[rev-vdW-DF2//r2SCAN+rVV10] Si(100)-(2×1), with one Cl on each dimer atom, reaction Cl* + Si2H6 → SiH3* + SiH3Cl, 1.18 nm² cell (remark: not checked against measurements; the gaseous product is hardly bound there): reaction energy (from the separated reactants to the adsorbed products) = -0.13 eV